DFT results

The (001) surface of TaNi6Cu5 in P2/m (6.1 Å film) was studied in HSE06 (remark: doubtful), where its density of states within about 0.2 eV of the Fermi level equals 0.384 states/eV per atom.
The (100) surface of BaRuRhP2 in I-4m2 (7.9 Å film) was studied in r2SCAN, where its density of states within about 0.2 eV of the Fermi level equals 0.566 states/eV per atom.
Al₂AgTi (100) in No. 119 (7.8 Å thick layer) was studied in HSE12, where its density of states within about 0.2 eV of the Fermi level equals 0.535 states/eV per atom.
Within mBEEF, a (10-10) film of La2Pd6Al (about 10 Å thick (on the ordered crystal's own axes), with Lu for the outermost La) is found to have a density of states within about 0.2 eV of the Fermi level of 0.355 states/eV per atom.